First-principles data

At the r²SCAN+rVV10 level, magnesium-doped HfO<sub>2</sub>, monoclinic P21/c polymorph, 3.12% cation-site substitution, 1.56% of O sites vacant as compensation (polar-phase (111) in-plane lattice, ε<sub>∥</sub> = +2%, this phase in its lowest-energy epitaxial orientation, single quasirandom Hf<sub>31</sub>MgO<sub>63</sub> supercell) shows an effective coordination number of magnesium of 5.8, a mean interatomic distance from Mg to its bonded neighbors of 2.111 Å, an effective coordination number of hafnium of 6.6, a mean interatomic distance from Hf to its bonded neighbors of 2.121 Å, an effective coordination number of oxygen of 3.4 and a mean interatomic distance from O to its bonded neighbors of 2.119 Å.
At the r²SCAN+rVV10 level, rock-salt MgO with 4 Be for Mg in 16 formula units (one quasi-random cell, (001) film clamped to the lattice of NbN, space group P1) (remark: not checked against measurements; the rock-salt cell is far from its ideal form) shows a Mg effective coordination number of 5.1, a maximum displacement d<sub>max</sub> of Mg from its ideal site of 0.38 Å and a maximum displacement d<sub>max</sub> of O from its ideal site of 0.63 Å.
According to r²SCAN+rVV10, polar orthorhombic (Pca21) ZrO2 with Mg on 6.25% of the cation sites and compensating vacancies on 3.12% of the O sites ((001) film at 0% biaxial strain, one quasi-random Zr30Mg2O62 cell) (remark: the polar phase is strongly distorted) has an effective coordination number of magnesium of 5.4, a mean interatomic distance from Mg to its bonded neighbors of 2.084 Å, an effective coordination number of zirconium of 6.5, a mean interatomic distance from Zr to its bonded neighbors of 2.140 Å, an effective coordination number of oxygen of 3.4 and a mean interatomic distance from O to its bonded neighbors of 2.139 Å.
At the r²SCAN+rVV10 level, monoclinic (P21/c) ZrO2 with Mg on 3.12% of the cation sites and compensating vacancies on 1.56% of the O sites (clamped to the polar phase's (111) plane at +2% biaxial strain, in its own lowest orientation, one quasi-random Zr31MgO63 cell) shows an effective coordination number of magnesium of 5.5, a mean interatomic distance from Mg to its bonded neighbors of 2.109 Å, an effective coordination number of zirconium of 6.6, a mean interatomic distance from Zr to its bonded neighbors of 2.136 Å, an effective coordination number of oxygen of 3.4 and a mean interatomic distance from O to its bonded neighbors of 2.133 Å.
According to r²SCAN+rVV10, tetragonal (P42/nmc) Hf0.5Zr0.5O2 with Mg on 3.12% of the cation sites and compensating vacancies on 1.56% of the O sites (clamped to the polar phase's (111) plane at -3% biaxial strain, in its own lowest orientation, one quasi-random Zr16Hf15MgO63 cell) (remark: the tetragonal cell is distorted, and is tetragonal only on average) has an effective coordination number of magnesium of 4.5, a mean interatomic distance from Mg to its bonded neighbors of 2.040 Å, an effective coordination number of hafnium of 6.3, a mean interatomic distance from Hf to its bonded neighbors of 2.113 Å, an effective coordination number of zirconium of 6.4 and a mean interatomic distance from Zr to its bonded neighbors of 2.137 Å.
According to r²SCAN+rVV10, a cell of 16 MgO formula units in the NaCl structure with 2 Be substituting for Mg (model: one quasi-random cell, film orientation: (001), biaxial strain: -2%, space group: P1) (remark: not checked against measurements) has a Mg effective coordination number of 5.9, a maximum displacement d<sub>max</sub> of Mg from its ideal site of 0.11 Å and a maximum displacement d<sub>max</sub> of O from its ideal site of 0.18 Å.
At the r²SCAN+rVV10 level, wurtzite ZnO containing 66.7 at.% magnesium relative to total cations ((0001) film, equibiaxial strain -2%, one SQS realization, cell contents Mg<sub>32</sub>Zn<sub>16</sub>O<sub>48</sub>) shows an effective coordination number of magnesium of 4.0, a mean interatomic distance from Mg to its bonded neighbors of 1.951 Å, an effective coordination number of zinc of 4.0, a mean interatomic distance from Zn to its bonded neighbors of 1.964 Å, an effective coordination number of oxygen of 4.0 and a mean interatomic distance from O to its bonded neighbors of 1.955 Å.
At the r²SCAN+rVV10 level, ZrO<sub>2</sub> (polar orthorhombic Pca2₁) doped with Mg on 6.25% of the cation sublattice and charge-balanced by vacancies on 3.12% of O sites (unstressed, disorder represented by a single Zr<sub>30</sub>Mg<sub>2</sub>O<sub>62</sub> quasirandom cell) shows an effective coordination number of magnesium of 5.4, a mean interatomic distance from Mg to its bonded neighbors of 2.093 Å, an effective coordination number of zirconium of 6.5, a mean interatomic distance from Zr to its bonded neighbors of 2.138 Å, an effective coordination number of oxygen of 3.4 and a mean interatomic distance from O to its bonded neighbors of 2.136 Å.